GFN1-xTB (tight binding) predicts that InGa3As4 [P3m1] (remark: doubtful: the cell and its end members may not have kept one structure) has a mixing energy relative to InAs and GaAs in the P63mc structure of -119.1 meV/atom.